Calculated properties

crystal & system & functional & remark & result \\
\hline
germanium (100)-(2×1) surface passivated with one OH and one H per dimer, OH groups in a line on one side of the dimer row & reaction O-H* + TiCl4 → O-TiCl3* + HCl (first ligand exchange), 1.28 nm² cell & r2SCAN+rVV10 & - & zero-point correction to the activation barrier (from the adsorbed state) -0.11 eV; zero-point correction to the transition-state energy (relative to the separated reactants) -0.08 eV; zero-point correction to the adsorption energy before reaction 0.03 eV; zero-point correction to the reaction energy (from the separated reactants to the separated products) -0.11 eV \\
α-cristobalite SiO$_{2}$(101) surface with 4.9 single silanol groups/nm² & reaction O-H* + TiCp(OMe)3 → O-Ti(C5H5)(OMe)2* + MeOH (first ligand exchange), 1.63 nm² cell & r2SCAN+rVV10 & - & zero-point correction to the activation barrier (from the adsorbed state) -0.07 eV; zero-point correction to the transition-state energy (relative to the separated reactants) -0.04 eV; zero-point correction to the adsorption energy before reaction 0.02 eV; zero-point correction to the reaction energy (from the separated reactants to the separated products) -0.01 eV \\
(110) surface of tantalum carrying 7.3 F per nm² on the terrace & etch step *TaOF + *F → TaOF2(g) (the Ta is an adatom, and takes F from the terrace), 1.23 nm² cell & r2SCAN+rVV10 & - & zero-point correction to the activation barrier -0.02 eV \\
β-ZrF4(100) with one added ZrF4 unit & ligand transfer F* + Si(CH3)4 → CH3* + SiF(CH3)3, which hands CH3 to the added Zr atom (originally bonded to 6 F), 1.54 nm² cell & r2SCAN+rVV10 & - & zero-point correction to the activation barrier (from the adsorbed state) -0.01 eV; zero-point correction to the transition-state energy (relative to the separated reactants) 0.00 eV; zero-point correction to the adsorption energy before reaction 0 eV; zero-point correction to the reaction energy (from the separated reactants to the separated products) -0.04 eV \\
amorphous Si3N4 with 4.3 NH2 and 4.3 NH per nm² & etch step (*N)2(*NH)Si(NH2) + HF(g) + HF(g) → (*N)2SiF(NH2)···*NH2 + HF(g) (HF adding across the Si-N back bond (to *NH), with a second HF as the proton's relay), at the Si that starts bonded to N at 1.71, N at 1.71, N at 1.81 and N at 1.85 Å, 1.16 nm² cell & r2SCAN+rVV10 & a proton is already shared or passed in the adsorbed state; one patch of a glass that a learned potential made; one site of one small amorphous model; other bonds change too; the saddle covers only a later part of the step; the surface is metastable, as it has a lower form & zero-point correction to the activation barrier (from the adsorbed state) 0.04 eV \\
silicon (100)-(2×1) with a single hydrogen on each dimer atom & etch step (*Si)2(*SiH)SiH + H2O(g) + H2O(g) → (*Si)2SiH(OH) + *SiH2 + H2O(g) (H2O breaking the Si-Si dimer bond, with a second H2O as the proton's relay), 1.18 nm² cell & r2SCAN+rVV10 & - & zero-point correction to the activation barrier (from the adsorbed state) -0.02 eV; zero-point correction to the co-adsorption energy of both molecules before reaction 0.14 eV \\
hydroxylated α-Al$_{2}$O$_{3}$(0001), with 15.3 bridging OH per nm² & reaction O-H* + SiI4 → O-SiI3* + HI (first ligand exchange), 1.37 nm² cell & r2SCAN+rVV10 & - & zero-point correction to the activation barrier (from the adsorbed state) -0.04 eV; zero-point correction to the transition-state energy (relative to the separated reactants) -0.04 eV; zero-point correction to the adsorption energy before reaction 0.01 eV; zero-point correction to the reaction energy (from the separated reactants to the separated products) -0.17 eV \\
rutile TiO$_{2}$(110) after surface fluorination to a terminal F coverage of 5.2/nm² and a bridging F coverage of 5.2/nm² & etch step *TiF + *O + HF(g) + H2O(g) → *TiF-F + *O-H + H2O(g) (HF splitting its H-F bond over TiF and O, with H2O as the proton's relay), 1.15 nm² cell & r2SCAN+rVV10 & sensitive to the slab's thickness; the saddle covers only a later part of the step; the surface is metastable, as it has a lower form & zero-point correction to the activation barrier (from the adsorbed state) -0.01 eV; zero-point correction to the transition-state energy (relative to the separated reactants) 0.15 eV \\
bare rutile GeO2(110) & etch step *Ge + *OH + HBr(g) → *Ge-Br + H2O(g) (HBr turning OH into H2O; once the site has reacted with 1 HBr), 1.07 nm² cell & r2SCAN+rVV10 & sensitive to the slab's thickness & zero-point correction to the activation barrier (from the adsorbed state) -0.04 eV; zero-point correction to the transition-state energy (relative to the separated reactants) 0.01 eV; zero-point correction to the adsorption energy before reaction 0.05 eV; zero-point correction to the reaction energy (from the separated reactants to the separated products) 0.03 eV \\
adsorbate-free GaAs(001) with the c(4×4)α structure & reaction H2O(g) → OH* + H* (dissociative adsorption; OH goes to the Ga atom and H to the As atom) at the two atoms of one dimer (bare Ga and bare As), the dimer is the middle one of its block, 1.28 nm² cell & r2SCAN+rVV10 & - & zero-point correction to the activation barrier (from the adsorbed state) -0.16 eV; zero-point correction to the transition-state energy (relative to the separated reactants) -0.07 eV; zero-point correction to the adsorption energy before reaction 0.09 eV; zero-point correction to the reaction energy (from the separated reactants to the product) -0.03 eV \\
InSb(110) surface without adsorbates & reaction AsH3(g) → AsH2* + H* (dissociative adsorption; AsH2 goes to the In atom and H to the Sb atom) at two bonded surface atoms (bare In and bare Sb), 1.80 nm² cell & r2SCAN+rVV10 & - & zero-point correction to the activation barrier (from the adsorbed state) -0.10 eV; zero-point correction to the transition-state energy (relative to the separated reactants) -0.06 eV; zero-point correction to the adsorption energy before reaction 0.04 eV; zero-point correction to the reaction energy (from the separated reactants to the product) -0.01 eV \\
bare InP(110) surface & reaction H2O → OH* + H* (dissociative adsorption), 1.47 nm² cell & r2SCAN+rVV10 & - & zero-point correction to the activation barrier (from the adsorbed state) -0.12 eV; zero-point correction to the transition-state energy (relative to the separated reactants) -0.03 eV; zero-point correction to the adsorption energy before reaction 0.09 eV; zero-point correction to the reaction energy (from the separated reactants to the product) -0.01 eV \\
clean Y$_{2}$O$_{3}$(111) slab with the bixbyite structure & ligand transfer O* + Hacnac → O-H* + acnac* (acnac = 4-iminopent-2-en-2-olate), which hands acnac to a top Y atom (originally bonded to 5 O), 1.94 nm² cell & r2SCAN+rVV10 & - & zero-point correction to the activation barrier (from the adsorbed state) -0.11 eV; zero-point correction to the transition-state energy (relative to the separated reactants) -0.09 eV; zero-point correction to the adsorption energy before reaction 0.01 eV \\
otherwise bare Si(001)-(2×1) & reaction GeH3* → GeH2* + H* (decomposition of an adsorbed fragment; the group's H moves to a surface Si atom that is three or more bonds from its site) at the two atoms of one dimer (Si-GeH3 and Ge-H), 2.36 nm² cell & r2SCAN+rVV10 & a bare dimer is flat rather than buckled in some state; a structure isn't fully relaxed & zero-point correction to the activation barrier -0.11 eV \\
alpha-AlF$_{3}$ (01$\bar{1}$2), 5-fold coordinated site & ligand transfer F* + CCl4 → Cl* + CFCl3, which hands Cl to a top Al atom (originally bonded to 5 F), 1.92 nm² cell & r2SCAN+rVV10 & the saddle may be that of another motion & zero-point correction to the activation barrier (from the adsorbed state) 0.00 eV; zero-point correction to the transition-state energy (relative to the separated reactants) 0.02 eV \\
bare 4H-SiC(11$\bar{2}$0) & etch step Cl2(g) → 2 Cl (each on 1 Si) (Cl2 breaking its Cl-Cl bond), 1.07 nm² cell & r2SCAN+rVV10 & the saddle may be that of another motion & zero-point correction to the activation barrier (from the adsorbed state) -0.01 eV; zero-point correction to the transition-state energy (relative to the separated reactants) 0.01 eV \\